Formula  Space group  Case  Functional  Electron effective mass [electron masses]
C$_{14}$H$_8$S$_6$  P2$_1$/c  at 3 GPa  r²SCAN+D4  1.72